Computed values

VLiO3 in P21/c was studied in r2SCANh, where its enthalpy of formation equals -2.54 eV per atom.
Within r2SCAN+rVV10, SnRbGeSiP3 in I4/m is found to have an enthalpy of formation of -0.27 eV per atom.
Al8La7SrO24 in Pm-3m was studied in r2SCAN, where its enthalpy of formation equals -3.54 eV per atom.
Ir2FeTi in Fm-3m was studied in r2SCAN, where its enthalpy of formation equals -0.55 eV per atom.
Sn6NiDy2 in Cmmm was studied in r2SCAN, where its enthalpy of formation equals -0.49 eV per atom.
GaHg2KS4 in I222 was studied in r2SCAN+rVV10, where its enthalpy of formation equals -0.72 eV per atom.
AlNb in P4/mmm was studied in r2SCAN, where its enthalpy of formation equals -0.35 eV per atom.
Within r2SCAN, Ti2AsSe2 in R-3m is found to have an enthalpy of formation of -1.18 eV per atom.
Within r2SCAN, Y2TeO6 in P42/mnm is found to have an enthalpy of formation of -2.71 eV per atom.
Zn9CuS9I in Pmc21 was studied in r2SCAN+rVV10, where its enthalpy of formation equals -0.87 eV per atom.
Within r2SCAN+rVV10, Ca3GeSe2S2 in P21 is found to have an enthalpy of formation of -1.85 eV per atom.
Within r2SCAN, Hg3B2O6 in R-3c is found to have an enthalpy of formation of -1.42 eV per atom.